DFT results

DFT-LDA predicts that Ni2 Sc2 Si1 (Immm) (remark: doubtful: it includes the strain energy of another functional's geometry) has a formation energy of -0.76 eV/atom.